| Crystal | Symmetry | Functional | Surface energy [J/m²] |
|---|---|---|---|
| orthorhombic Ge₄Mn₄Zr₃(001) surface | No. 71 | r²SCAN | 1.82 |